* Zn16VW7O32 [C2]: r2SCAN+U shear modulus 44 GPa, Young's modulus 114 GPa
* Bi12GeO20 [I23], interstitial Na: r2SCAN, against HSE06's band edges defect's donor level, below the conduction-band bottom 0.06 eV, defect's deepest level, from the nearer band edge 0.06 eV
* wurtz-stannite AgCd2GaS4: r2SCAN+rVV10 energy of formation -0.71 eV/atom
* Zr6C3O2 [C2/m], (10-1) surface, slab: large: the study of adsorption in BEEF-vdW (on RPBE's structures) spread of the adsorption energy of H over BEEF-vdW's ensemble 0.15 eV
* Cu6Zn2Ge [P-1]: r²SCAN shear modulus 32 GPa, Young's modulus 88 GPa
* LaPd4In2 [I4/mmm]: r²SCAN bulk modulus 117 GPa
* MoMn2B4 [Immm], (001) surface plane: r²SCAN (remark: on (001), next to Mn) energy of H2's fragments side by side in r2SCAN 0.19 eV
* Sr3Ta2O8 [C2/c], (11-1) surface plane: r²SCAN surface energy 0.62 J/m2
* BaSiF6 [R-3m], (10-10) surface plane: r²SCAN surface energy 0.40 J/m2
* ZrSe3 [P21/m]: vdW-DF-cx exfoliation energy 22.3 meV/Å², depth of a free layer's highest filled level below the vacuum's 5.306 eV, net moment of a free layer 0 μB per nm², calculated excess of a free layer's least direct gap over its band gap 0.25 eV, calculated excess of a free layer's band gap over the crystal's 0.25 eV
* scheelite CaWO4: a fit to the RPA's screening (on r2SCAN's bands) inverse range of the screening 1.42 Å⁻¹
* MnCo7 [Fm-3m]: r²SCAN shear modulus 68 GPa, Young's modulus 183 GPa
* Zr5P2Te4 [R-3m], (0001) surface: r2SCAN+rVV10 surface energy 0.19 J/m2
* Ta2Nb3Mo2 [I4/mmm]: r²SCAN calculated band gap 0.00 eV
* AcAl12 [I4/mmm]: r²SCAN net moment 0.00 μB/atom
* CoSnAs [P21/c], (100) surface plane: r²SCAN adsorption energy of whole NH3 in r2SCAN -0.45 eV
* HgZnAsBr [Pmma]: r²SCAN net moment 0.00 μB/atom
* Ni13Ga9 [C2/m], (110) surface plane, ISPIN = 1: r²SCAN work function 4.48 eV
* Ti2VO4 [C2/m]: HSE largest atomic moment 2.13 μB, magnetisation 0.00 T, lead of parallel spins over the best other order -44 meV per magnetic atom
* PbCd2O4 [Pbam], (010) surface plane: r²SCAN surface energy 0.93 J/m2
* Y2Cu2Zn [Immm], (001) surface plane: GGA-PBEsol work function 2.61 eV
* Cs2TiS3 [Cmcm]: r²SCAN energy of formation -1.64 eV/atom
* Sb2AsSe2 [R-3m]: r2SCAN+D4 volume 25.6 Å³/atom
* CuHg2GaS4 [I-4]: r²SCAN bulk modulus 70 GPa